## ordered Mg₀.₅Zn₀.₅Se (P6₃mc)
GGA-PBE results
incompressibility: 50 GPa

## Nb₃Co₅Ni₃ (Cm)
MACE-MPA-0 (machine-learned potential) results
incompressibility: 221 GPa

## Al₂NP (P3m1)
BLYP results
incompressibility: 97 GPa

## ordered Mg₀.₂Zn₀.₂Cd₀.₆O (Cm)
SevenNet-0 (machine-learned potential) results
incompressibility: 102 GPa

## Rh₂Co₂NiPtAl₆ (Imm2)
PET-OMat-S (machine-learned potential) results
incompressibility: 173 GPa

## Fe3Co3Ni2Pd (P31m)
EAM (force field) results
incompressibility: 151 GPa

## ordered LiIn₀.₂₅Ga₀.₇₅Se₂ (R3m)
MACE-MPA-0+D3(BJ) (machine-learned potential) results
incompressibility: 37 GPa

## MgZnSiO4 (Imma)
MACE-MPA-0 (machine-learned potential) results
incompressibility: 168 GPa

## Pt (Fm-3m)
EAM (force field) results
incompressibility: 237 GPa
experiment: bulk modulus 275.3 GPa

## K₂Na₄MnCl₈ (I4/mmm)
GGA-PBEsol results
incompressibility: 20 GPa

## ordered Ga₀.₂Al₀.₈P (I4̄m2)
MACE-MPA-0 (machine-learned potential) results
incompressibility: 93 GPa

## CaMg3Cl8 (C2/m)
PET-MAD-S 1.6+D3(BJ) (machine-learned potential) results
incompressibility: 24 GPa

## cubic SrSnO3 (Pm-3m)
MACE-MPA-0+D3(BJ) (machine-learned potential) results
incompressibility: 148 GPa

## Hf₅Co₄Ni (P4/mmm)
PET-OMat-S (machine-learned potential) results
incompressibility: 144 GPa

## Zn₂HfSnO₆ (R3)
SevenNet-0 (machine-learned potential) results
incompressibility: 173 GPa

## CrWMoO₉ (P2/m)
PET-MAD-S 1.6 (machine-learned potential) results
incompressibility: 170 GPa

## K₄CdP₂ (R3̄m)
PET-OMat-S (machine-learned potential) results
incompressibility: 16 GPa

## CdHg₅Se₃S₃ (Pm)
Stillinger-Weber (force field) results
incompressibility: 59 GPa

## ordered HgSe₀.₈Te₀.₂ (I4̄m2)
MACE-MPA-0 (machine-learned potential) results
incompressibility: 39 GPa

## CoCu (P6̄m2)
GGA-PBEsol results
incompressibility: 195 GPa

## ordered Mg₀.₅Cd₀.₅Te₀.₇₅Se₀.₂₅ (C2)
PET-OMat-S (machine-learned potential) results
incompressibility: 36 GPa

## Cs2Pb2Cl3Br3 (Amm2)
PET-MAD-S 1.6 (machine-learned potential) results
incompressibility: 21 GPa

## PtPdSi₂ (Pmn2₁)
PET-OMat-S (machine-learned potential) results
incompressibility: 158 GPa

## ordered Mg₀.₂Cd₀.₈S₀.₈Te₀.₂ (I4̄m2)
GGA-PBE results
incompressibility: 50 GPa